DFT results

Calculations on the gas-phase dissociative ionization e⁻ + MoO2Cl2(py) → MoO2Cl2 + pyridine⁺ + 2 e⁻ (py: pyridine) with B2GP-PLYP-D3(BJ)//ωB97X-D3(BJ) (remark: not checked against measurements) yield a thermodynamic threshold energy at 0 K of 10.01 eV.
With PBE0-D3(BJ)//ωB97X-D3(BJ), we obtain for the gas-phase dissociative electron attachment e⁻ + Mg(vinyl)Cl → MgCl + C2H3⁻ (remark: not checked against measurements) a thermodynamic threshold energy at 0 K of 2.34 eV.
Calculations on the gas-phase dissociative electron attachment e⁻ + SiMe3(StBu) → SiMe3⁻ + StBu with ωB97M-V//ωB97X-D3(BJ) (remark: not checked against measurements) yield a thermodynamic threshold energy at 0 K of 3.00 eV.
With r2SCAN-D4//ωB97X-D3(BJ), we obtain for the gas-phase dissociative electron attachment e⁻ + SiF3(NHMe) → SiF3⁻ + NHMe (remark: not checked against measurements) a thermodynamic threshold energy at 0 K of 2.30 eV.
Calculations on the gas-phase dissociative ionization e⁻ + HfH(iPr)3 → Hf(iPr)3 + H⁺ + 2 e⁻ with ωB97M-V//ωB97X-D3(BJ) (remark: not checked against measurements) yield a thermodynamic threshold energy at 0 K of 17.12 eV.
Calculations on the gas-phase dissociative ionization e⁻ + dmamp → (CH3)2NCH2C(O)CH3⁺ + CH3 + 2 e⁻ (parent molecule: 1-dimethylamino-2-methyl-2-propoxyl radical) with B2GP-PLYP-D3(BJ)//ωB97X-D3(BJ) (remark: not checked against measurements) yield a thermodynamic threshold energy at 0 K of 7.61 eV.
Calculations on the gas-phase dissociative ionization e⁻ + GaCl2(NEtMe) → GaCl(NEtMe) + Cl⁺ + 2 e⁻ with B2GP-PLYP-D3(BJ)//ωB97X-D3(BJ) (remark: not checked against measurements) yield a thermodynamic threshold energy at 0 K of 17.21 eV.
With CCSD(T)//ωB97X-D3(BJ), we obtain for gas-phase NH₂⁺ formation via e⁻ + CuCl(NH₂) → CuCl + NH₂⁺ + 2e⁻ (remark: not checked against measurements) a thermodynamic threshold energy at 0 K of 13.43 eV.